(Hf, C)-codoped AlN in the layered hexagonal structure (buckling fixed at zero, 2.08% cation and 2.08% anion substitution, respectively), fully relaxed Al$_{47}$HfCN$_{47}$ supercell, one special quasi-random structure by r2SCAN+rVV10 -> effective coordination number of C 4.8, mean bond length of C 1.983 Å